When SnAl2Br6 in R3, #146 is calculated with SOGGA11, the hole effective mass (harmonic mean over directions) is 1.458 m0.
We ran r2SCAN on In2Cd2O5 in R3m, #160 and found that its lattice parameter a is 3.543 Å and its unit-cell parameter c is 36.46 Å.
When a Mg_Ga center (site 3 of 5) in Ga5In2P3Sb4 in P1, #1 (1 out of 15) is calculated with LDA (remark: doubtful: it includes the strain energy of another functional's geometry), the substitution energy is 0.43 eV.
When ordered Bi2S0.5TeSe1.5 in Cm, #8 is calculated with HSE06+D3, the mass per unit volume is 7.414 g/cm3, the mean nearest-neighbour distance is 2.883 Å, the lattice parameter a is 20.10 Å, the unit-cell parameter b is 4.197 Å, the unit-cell parameter c is 7.271 Å and the interaxial angle β in the conventional cell is 96.80 degrees.
We ran PBEsol on Nb2WGe2 in P4/mbm and found that its elastic stiffness c33 is 276.6 GPa, its elastic stiffness c44 is 136.6 GPa, its highest Gamma-point phonon wavenumber of the calculated cell is 306.4 cm-1, its Hill-averaged Poisson ratio is 0.285, its aggregate compressional wave velocity VP is 5.706 km s⁻¹ and its aggregate shear-wave velocity VS is 3.127 km s⁻¹.
When the (001) face of ordered Si0.5Ge0.5 in C2/m, #12 (20.1 Å slab, dangling bonds saturated with H) is calculated with LDA (remark: doubtful: the cell's symmetry or starting geometry may have kept it from a lower structure), the electron affinity (EA) is 3.94 eV.
We ran r2SCAN+D3(BJ) on LaScI2Br2 in Pm and found that its bulk modulus B is 19 GPa.
We ran PET-OMat-S (machine-learned potential) on the (110) face of SnNbTi2 in Ama2, #40 (film 8.5 angstroms in thickness) and found that its surface energy σ is 1.60 J/m^2.
When the (11-20) face of ordered Cd0.4Hg0.2Zn0.4Se in R3m, #160 (film 6.3 angstroms in thickness) is calculated with LDA, the computed direct band gap is 1.325 eV.
When a Te_Se center (next to 3 Pt) in PtHfS2Se2 in P3m1, #156 (1 out of 8) is calculated with r2SCAN+rVV10 (remark: doubtful: it includes the strain energy of another functional's geometry), the substitution energy is 0.25 eV.
We ran OFR2 on the (010) face of ZnRh2Y2 in Immm, #71 (film 11.6 angstroms in thickness) and found that its electronic density of states near the Fermi level (within about 0.2 eV) is 0.539 states/eV per atom.
We ran r2SCAN+rVV10 on ZrTaC2 in Pmmn (remark: doubtful: it includes the strain energy of another functional's geometry) and found that its formation enthalpy is -0.94 eV atom⁻¹.
We ran r2SCAN on Fe substituting for Mn in CaMn2Bi2 in P-3m1 (1 in 12) and found that its lattice parameter a is 4.604 Å, its unit-cell parameter c is 7.629 Å, its average of the 7 shortest interatomic distances from the doping site is 2.945 Å and its ΔV_atom/V_atom is -0.634 %.
When a 2D form of SbSeCl in R-3m, #166 (3L) is calculated with r2SCAN+D4 (remark: doubtful), the VBM depth below vacuum is 6.51 eV.
We ran PBEsol on the (11-20) face of CaCsSbCl6 in P312, #149 (film 10.5 angstroms in thickness) and found that its VBM depth below vacuum is 6.78 eV.
When a slab cut parallel to the (10-11) plane of rubidium hexachlorohafnate (Rb2HfCl6) (around 12 Å thick, {111} surface in the parent cubic setting, substitutional K on the outermost Rb sites) is calculated with HSE12 (remark: doubtful: the cells may differ in a second way, such as a distortion that only some of them made, so their differences needn't come from the stated change), the electron affinity (EA) is 2.36 eV.